Simulation summary

crystal & method & remark & electron barrier [eV] & hole barrier [eV] \\
\hline
Cmcm TiSi2(010) on F-43m ZnTe(110) & r²SCAN+rVV10 with HSE06 band edges & this method failed a lab check: a barrier's change between two metals on one substrate & 1.29 & 0.75 \\
cubic RuAl(110) on an orthorhombic LaScO$_{3}$(001) substrate & r²SCAN+rVV10 with HSE06 band edges & this method failed a lab check: a barrier's change between two metals on one substrate & 1.92 & 3.92 \\
amorphous HfO2 on InAlAs2 & r²SCAN with hybrid band edges & a learned potential made the glass; this method failed its lab check & 1.93 & 2.941 \\
CoAl/diamond(110) contact & r²SCAN with HSE06 band edges & this method failed its lab check & 3.94 & 1.36 \\